1. intermetallic La5Ga2Al (space group I4/mcm): r²SCAN avg. Bader vol. (La) 28.9 Å³, avg. Bader vol. (Ga) 31.0 Å³, avg. Bader vol. (Al) 37.6 Å³
2. cesium potassium copper fluoride CsK2CuF6 (space group P21/c): r²SCAN avg. Bader vol. (Cs) 35.3 Å³, avg. Bader vol. (K) 19.5 Å³, avg. Bader vol. (Cu) 7.1 Å³, avg. Bader vol. (F) 15.8 Å³
3. niobium antimonide NbSb (space group Cmcm): r²SCAN avg. Bader vol. (Nb) 16.7 Å³, avg. Bader vol. (Sb) 24.5 Å³
4. cesium cadmium tin chloride Cs3Cd2SnCl9 (space group P-3m1): r2SCAN+rVV10 avg. Bader vol. (Cs) 38.5 Å³, avg. Bader vol. (Cd) 15.5 Å³, avg. Bader vol. (Sn) 20.2 Å³, avg. Bader vol. (Cl) 31.6 Å³